Calculated properties

Crystal & Space group & Case & Theory & Remark & Result \\
\hline
thorium aluminum carbide Th$_{2}$Al$_{2}$C$_{3}$ & Pnnm & (010) surface, 17.3 Å film & optPBE-vdW & - & theoretical band gap 0.0 eV \\
intermetallic MnCoNi$_{2}$ & I4/mmm & - & MEAM (force field) & - & bulk modulus 184 GPa \\
B11 TiAu & P4/nmm & Zr substituting for Au, 1 in 16 & TM & doubtful: it includes the strain energy of another functional's geometry & substitution energy 1.4 eV \\
barium cobalt silicide BaCoSi$_{2}$ & Pmmn & (100) surface, 5.8 Å film & PBEsol & - & work function 3.2 eV \\
niobium chromium ruthenium nitride Nb$_{2}$CrRuN$_{2}$ & P4mm & - & WC & - & density of states within about 0.2 eV of the Fermi level 0.762 states/eV per atom \\
Zr3Ga3Al & C2/m & (001) surface, 12.6 Å film & r2SCAN & - & work function 3.9 eV \\
zirconium vanadium boride ZrV$_{2}$B$_{2}$ & I4/mmm & (100) surface, 8.5 Å film & HSE06 & - & work function 4.2 eV \\
CaSn$_{2}$Ge$_{2}$O$_{9}$ & C2 & - & PBEsol & - & mean electron mass 0.32 m_e \\
SrPO$_{3}$F & P2$_{1}$/c & point defect S$_{F}$, 1 in 4 & optB88-vdW & doubtful: it includes the strain energy of another functional's geometry & substitution energy 5.1 eV \\
magnesium copper arsenide MgCuAs & P3m1 & (11-20) surface, 8.2 Å film & AM05 & - & ionization energy 4.2 eV \\
vacancy-ordered double perovskite Rb2HfCl6 & Fm-3m & neutral H interstitial, 36-atom cell & TASK & - & net spin moment of the cell 1 μB; largest spin moment on one atom 0.311 μB \\
titanium vanadium carbide TiVC & I4$_{1}$md & (110) surface, 4.3 Å film & r2SCAN & - & theoretical band gap 0.0 eV \\
intermetallic Hf$_{2}$Sn & I4/mmm & (001) surface, 9.6 Å film & vdW-DF-C09 & - & work function 3.4 eV \\
magnesium mercury zinc selenide MgHg$_{2}$Zn$_{2}$Se$_{5}$ & I-4m2 & point defect In$_{Zn}$, 1 in 10 & r2SCAN & - & lattice constant a 4.196 Å; lattice constant c 30.05 Å; mean distance from the doped site to its 4 nearest neighbours 2.634 Å; change in volume per atom 1.732 % \\
half-Heusler TiPtGe & F-43m & point defect Be$_{Pt}$, 1 in 8 & r2SCAN & - & net spin moment of the cell 2 μB; largest spin moment on one atom 0.327 μB \\
Mg$_{3}$Zn$_{3}$S$_{4}$Se$_{2}$ & Cm & - & HSE06 & - & theoretical gap between filled and empty levels 3.353 eV \\
YPdSn & P31m & Ni substituting for Pd (next to 6 Sn and 3 Y), 1 in 9 & rev-vdW-DF2 & - & density of states within about 0.4 eV of the Fermi level 0.421 states/eV per atom \\
hafnium titanium nickel silicide Hf$_{2}$TiNi$_{4}$Si$_{4}$ & Immm & neutral point defect Si$_{Ni}$, 33-atom cell, from the pure elements & OFR2 & doubtful: it includes the strain energy of another functional's geometry & defect formation energy 1.8 eV \\
BaAu3Ge & I4mm & (100) surface, 11.9 Å film & PBEsol & - & density of states within about 0.2 eV of the Fermi level 0.419 states/eV per atom \\
Rb$_{2}$WF$_{4}$Cl$_{2}$ & C2/m & - & r2SCAN & - & energy of formation -2.4 eV/atom \\
intermetallic ScPtAl & Pnma & (001) surface, 11.3 Å film & PBEsol & - & theoretical band gap 0.0 eV \\
intermetallic SrNiCu$_{2}$ & R3m & (11-20) surface, 6.2 Å film & r2SCAN & - & density of states within about 0.2 eV of the Fermi level 0.591 states/eV per atom \\
T-YNbO$_{4}$ & - & (101) surface, 4.7 Å film & r2SCAN & - & electron affinity 1.8 eV \\
SrPd2Ge2 & I4/mmm & (100) surface, 8.7 Å film & PBEsol & - & density of states within about 0.2 eV of the Fermi level 0.566 states/eV per atom \\